Cs2GdTbTe4 [P-3m1]; r²SCAN+rVV10; net magnetic moment excluding Tb 4f moments: 0.00 μB per formula unit